Computed values

HSE06 on r2SCAN geometries predicts that an O atom (bonded to 1 In and 2 Ga; 3.18 Å from the defect) at an O vacancy holding one H (charge -1; as H on metal; the missing O was bonded to 2 In, 1 Ga and 1 Zn; nearest metals In at 2.1 Å, Zn at 2.1 Å, Ga at 2.3 Å, In at 2.9 Å and Ga at 3.4 Å) in amorphous In-Ga-Zn oxide (In:Ga:Zn = 2:3:1) (remark: such values missed their lab check; a learned potential made the glass; it may ionize in a larger cell; metals trap two of the electrons, and in HSE06 such forms are almost never as stable as charge +1) has a ¹⁷O NMR quadrupolar coupling parameter C_Q of 6.10 MHz.

r2SCAN+rVV10 gives the etch step (*O)2SiF2 + Cl2(g) → (*O)SiClF2 + *OCl (Cl2 breaking the Si-O back bond; once the site has reacted with 1 HF) on a-SiO2 with 4.1 F/nm² (1.45 nm² cell, Si site starting with 1.56 and 1.57 Å bonds to F and 1.60 and 1.60 Å bonds to O) (remark: one patch of a glass that a learned potential made; one site of one small amorphous model; the surface is metastable, as it has a lower form) a new silicon–chlorine bond length in the product of 2.00 angstrom and a new oxygen–chlorine bond length in the product of 1.70 angstrom.

DFT (r2SCAN) predicts that substitutional Hf on an In site near the amorphous HfO2/amorphous In3GaZn2O8 interface (1.5 Å into the amorphous In3GaZn2O8 from interface 1, at a site bonded to 5 O, Fermi level at the VBM of amorphous In3GaZn2O8, against hcp Hf and tetragonal In) (remark: one site in one model; not checked against measurements) has a ΔHf (q = +1) of -6.62 eV.

RPBE//rev-vdW-DF2 gives the reaction Ru(hfac)2(CO)2* → Ru(hfac)2(CO)* + CO* on Ru(0001) precovered with 23.9 B per nm² (1.59 nm² cell, hfac: hexafluoroacetylacetonate) (remark: the barrier may be too high, as the path starts above the reactants' lowest state; the search may have missed a lower arrangement of the layer) a TS energy vs. gas-phase reactant of 2.58 eV and a change in apparent activation energy relative to the clean surface, both measured from the gas phase of 2.03 eV.

transition-state theory on r2SCAN+rVV10 predicts that the reaction Si-N + HBr → Si-Br + H-N of one molecule with one Si-N bond in amorphous phase of Si4O5N2 (one representative scissile bond of 1.73 Å making angles of 107° and 129° at N, first shells: 2 O and 2 N around the attacked Si, 3 Si around the leaving N) (remark: not checked against measurements; a learned potential made the glass; the highest of 2 saddles; the attacked bond doesn't fully break; no tunnelling or back reaction) has a log₁₀ A (pre-exponential factor A in s⁻¹, with zero-point correction, 900 °C) of 12.1.

ωB97M-V//r2SCAN+rVV10 gives Hf(NMe2)4 adsorbed on hydroxylated tetragonal SrTiO3(001), SrO-ended, with 3.3 OH that bridge two Sr and 3.3 lattice OH per nm² (not dissociated, surface concentration 0.83E14 cm-2) (remark: not checked against measurements; the real surface's reconstruction is left out; the surface is metastable, as it has a lower form; a bond of the surface opens) an adsorption energy (negative if bound) of -2.32 eV.

RPBE//rev-vdW-DF2 predicts that the dissociation of adsorbed CH3OH into adsorbed CH2OH and H on O-precovered Ir(111) (9.7 O atoms per nm²) (1.03 nm² surface supercell) (remark: the layer rearranges into a higher form than its reference, and a lower one may exist; the barrier may be too high, as the path starts above the reactants' lowest state; the search may have missed a lower arrangement of the layer) has an Ea of the reverse step, with the products adsorbed apart as the reference of 0.58 eV.

RPBE//r2SCAN+rVV10 gives the etch step (*Si)(*SiH)2Si• + SF4(g) → (*Si)(*SiH)2SiF + SF3(g) (the dangling bond taking F from SF4) on Si(110), with one H on each top Si atom (1.25 nm² cell) (remark: not checked against measurements; a structure isn't fully relaxed) an energy of reaction for infinitely separated reactants and products of -1.73 eV and an energy required to desorb the volatile reaction product of -0.07 eV.

r2SCAN with a full core hole predicts that an O atom (neighbours Ga at 1.82 Å (which has 3 O), Ga at 1.89 Å (4 O), Zn at 1.93 Å (3 O); 2.92 Å from the defect) at an O vacancy (charge +2; the missing O was bonded to 2 Ga and 2 Zn; nearest metals Ga at 2.5 Å, Zn at 2.6 Å, Zn at 3.0 Å, Ga at 3.1 Å and Zn at 3.1 Å) in amorphous Ga-Zn mixed oxide with a molar Ga-to-Zn ratio of 1:1 (1 eV broadening, energies calibrated against the measured ZnO peak) (remark: not checked against measurements; a learned potential made the glass) has an O K-edge XANES peak height (absolute cross section, peak 1 of 2) of 1.39 Mb and an oxygen K-edge photoabsorption cross section at peak 2 of 2 of 0.78 Mb.

r2SCAN on r2SCAN+rVV10 geometries gives a Cl atom (in Cl2OW; bonded to W) of reacted WOCl4 (split into Cl2OW (on Al and O) and 2 × Cl (on Al)) on bare α-Al2O3(0001) (coverage 0.73 per nm²) (remark: other products may be lower) a Bader atomic charge q(Cl) in the electronic ground state of -0.43 e.

HSE06 at r2SCAN's lattice predicts that a Si_Ga-O_P pair in GaP (charge 0, Cs symmetry, local vibrational mode: the 2nd highest of 6, an asymmetric P-Si-P stretch) has an ω_harm (64-site cell, 1 k-point) of 501 cm-1.

DD-r2SCAN gives As_O in bixbyite In2O3 (N↑ − N↓ equivalent to 1 μB at q = +4 and 0 μB at q = +3) (remark: it has rearranged away from the named sites; one charge is never the lowest (negative U); such values missed their lab check) a luminescence band width at 0 K for capture of an electron by the defect with charge +4 of 0.38 eV.

r2SCAN-D4//ωB97X-D3(BJ) gives the gas-phase dissociative electron attachment e⁻ + Ru(NH2)(hfac)(CO)2 → Ru(NH2)(CO)2⁻ + hfac (hfac: hexafluoroacetylacetonato) (remark: not checked against measurements) a reaction threshold energy from thermochemistry at 0 K of 1.69 eV.

r2SCAN+rVV10 predicts that the band of the twist of NH2 bonded to Hf and Si (the lower in wavenumber of 2 such; one mode per cell) at the reacting site after the step N-HfCl(NH2)2* + NH3 → N-Hf(NH2)3* + HCl (earlier: HfCl4 binds at N-H and loses Cl as HCl, then NH3 replaces the grafted group's Cl with NH2, releasing HCl (twice)) on β-Si3N4(0001) with 6.0 NH2/nm² and 6.0 NH/nm² (1.5 nm² supercell) (remark: not checked against measurements; the product may have lower forms) has an IR intensity per cell from the dynamic dipole normal to the surface of 0.5 km/mol.

r2SCAN-D4/SMD//B3LYP-D4 predicts that the aqueous cleavage of the Si-C bond of SiF3-CH2NH2 (a cluster model of a low-k film, as made or after a plasma) by OH⁻ (3 further explicit waters, etchant at 1 mol/L, associative path) (remark: this method missed its lab check) has a Gibbs free energy of the reactant complex relative to the separated reactants at 25 °C of 26.1 kJ/mol, a G(TS1) − G(separated reactants) for Si–O bond formation with H transfer at 25 °C of 37.1 kJ/mol, a G_rel of the 1st intermediate (adduct, T = 25 °C, referenced to separated reactants) of -66.2 kJ/mol, a Gibbs energy change from the separated reactants to transition state 2 (formation of the Si–O bond accompanied by hydrogen transfer) at 25 °C of -23.7 kJ/mol, a Gibbs energy ΔG of the 2nd intermediate (addition complex) relative to the infinitely separated reactants at 25 °C of -55.4 kJ/mol and a Gibbs free energy of TS3 relative to separated reactants, Si-C cleavage with H transfer, at 25 °C of 39.0 kJ/mol.

rev-vdW-DF2//r2SCAN+rVV10 gives the reaction AsH2* → AsH* + H* (decomposition of an adsorbed fragment; the group's H moves to a surface Ge atom that is three or more bonds from its site, and its As atom bonds to a surface Ge atom that is two bonds from its site) at the two atoms of one dimer (Ge-AsH2 and Ge-H) on otherwise uncovered germanium (001) surface with 2×1 periodicity (surface cell area 2.56 nm²) (remark: r2SCAN+rVV10 missed its lab check on barriers; a lower path may exist; other bonds change too; the saddle covers only part of the step) a barrier height of 1.71 eV.

RPBE//rev-vdW-DF2 predicts that conversion of surface-bound cyclo[CCH(O)CH2CH2CCHCH2CH2] to cyclo[CCH(O)CH2CH2CCHCHCH2] by O adatoms, with OH* as co-product, on Rh(100) (remark: not checked against measurements) has a reaction energy relative to isolated adsorbed species, without coadsorbate interactions of -0.61 eV.

LAK on r2SCAN geometries gives F-43m InP containing 6.1×10²⁰ cm⁻³ of Cl_P defects (3.12% of P sites) (periodic array of neutral dopants, at the undoped r2SCAN+rVV10 lattice, site symmetry m, no spin-orbit coupling) (remark: not checked against measurements; the host is distorted throughout the cell) an energy shift on doping of the lowest component of the split conduction band minimum of -1.388 eV, a Bloch spectral weight of the lowest-lying level of the split CB edge of 8 %, an E(2nd-lowest split CBM level, doped) − E_CBM(undoped) of 0.061 eV and an unfolded spectral weight of the second-lowest component of the split conduction band minimum of 78 %.

r2SCAN ΔSCF on r2SCAN+rVV10 geometries predicts that a surface Hf atom (bonded to 3 O and 3 F, and to O of the adsorbate; 2.7 Å below the adsorbate-free surface's top heavy atom) beside intact adsorbed MoO2Cl2 on a-HfO2 (6.7 F/nm²) (coverage = 0.84/nm2) (remark: its lab check passed, but had no case like this; one small patch, and a learned potential made the glass; the surface is metastable, as it has a lower form; its calibration, in a metal, may not carry over; at best metastable, as a reacted form is lower; less sure for a transition metal in a compound) has a Hf 4f7/2 core-level binding energy (CLBE, from the surface's pre-adsorption vacuum level, aligned to one measured peak) of 22.60 eV.

PBEsol ΔSCF on r2SCAN+rVV10 geometries gives a C atom (in C8H20N2Ti; bonded to 2 H, N and C; one of 4 alike) of the adsorbed product of the step O-H* + O-Ti(NEt2)3* → (O)2Ti(NEt2)2* + HNEt2 (earlier: Ti(NEt2)4 binds at O-H and loses NEt2 as HNEt2) on hydroxylated anatase TiO2 (001) facet with 4.7 singly coordinated OH groups per nm² (coverage = 0.78/nm2) (remark: not checked against measurements; the real surface's full reconstruction is left out; the product may have lower forms) a core-level C 1s binding-energy shift (relative to C bonded to 2 H, N and C in gaseous Ti(NEt2)4) of 0.32 eV.

HSE06-D3(BJ)//r2SCAN+rVV10 gives the etch step *GaCl2 + HCl(g) → *GaCl2-Cl + H (on 1 O), where Cl is shared with Ga (HCl splitting its H-Cl bond; once the site has reacted with 2 HCl) on unpassivated β-Ga2O3 (010) surface (1.37 nm² supercell) (remark: not checked against measurements; other bonds change too; the surface is metastable, as it has a lower form) a reaction energy from separated reactants to product of -1.75 eV.

r2SCAN ΔSCF on HSE06 geometries predicts that an O atom (bonded to 1 O at 1.45 Å and 3 Hf at 2.19 to 2.27 Å; bonded to the added O; 3.0 Å into the amorphous HfO2 from the interface) at interstitial O (charge 0; 3.4 Å into the amorphous HfO2 from the interface) in a stack of amorphous HfO2 on an amorphous SiO2 substrate (remark: atoms' shifts narrowly missed their lab check; one small model of the interface) has an O 1s chemical shift from the average binding energy in the bulk-like region of the amorphous HfO2 in the absence of the defect of 2.69 eV.

DFT (r2SCAN) gives a N_O-N_O pair in MgO (ground-state configuration in each charge state) (remark: the supercell may bias an open shell's anisotropy; not checked against measurements) a lower bound over defect orientations of the formation energy change per unit tensile biaxial strain in the (001) plane, charge +3, Fermi level at VBM of -357 meV/%, a maximum dE_f/dε over defect orientations for biaxial tensile strain in the (001) plane, q = +3, EF at the VBM of -304 meV/%, a minimum ∂E_form/∂ε over orientations, uniaxial tension along [110] with lateral relaxation, charge state +3, Fermi level at Ev of -206 meV/% and a maximum strain derivative of the defect formation energy over orientations, uniaxial tension along [110], charge state +3, Fermi level at the VBM of -133 meV/%.

r2SCAN-D4/SMD//B3LYP-D4 gives the aqueous cleavage of the Si-N bond of Si(NH2)(OH)2-NHSiH3 (a cluster model of silicon nitride) by OH⁻ with N(CH3)4⁺ (3 further explicit waters, etchant at 1 mol/L, its parts already together, an alternative to the lowest path found, associative path) (remark: this method missed its lab check; ωB97M-V's Si-N barriers are far below those from measured etch rates) an activation free energy at 25 °C (largest rise from the reactants or any earlier minimum) of 54.5 kJ/mol.